We ran PET-OMat-S+D3(BJ) (machine-learned potential) on ordered Cs0.2Rb0.2Li0.6I in Cm, monoclinic and found that its volume is 36.0 Å³/atom. We ran DFT (r2SCAN) on YZrSb in P4/nmm, tetragonal and found that its density of states within about 0.2 eV of the Fermi level is 0.842 states/eV per atom. When K2CaCl4 in C2/m, monoclinic (-1% biaxial strain in the (010) plane) is calculated with DFT (PBEsol), the lowest optical phonon at the zone centre (negative if imaginary) is 67.48 cm⁻¹, the mean electronic relative permittivity is 2.656 and the long-wavelength refractive index (mean over directions) is 1.630. When Mg2AgAlSe4 in I-42m is calculated with HISS, the theoretical band gap is 3.35 eV.